Calculated properties

formula; case; functional; remark; log10 of the uptake rate on Cu(111) over that on SiO2 (150 °C); log10 of the uptake rate on Cu(111) over that on SiO2 (250 °C)
bare Cu(111) as against amorphous SiO2 with 4.1 × 10¹⁴ OH/cm²; "initial uptake of tetrakis(tert-butoxo)hafnium after the inhibitor bis(dimethylamino)dimethylsilane (100 Pa; a full layer wherever it stays), gas-phase precursor at a pressure of 10 Pa"; transition-state theory on r2SCAN+rVV10 (no better than guessing on published processes); "this method missed its lab check on sticking probabilities; first steps on ideal surfaces, not a film's selectivity; one patch of a glass that a learned potential made; the slab has a lower form; this approach missed its lab check on selectivity; uptake on SiO2 may be too high"; 18.3; 15.7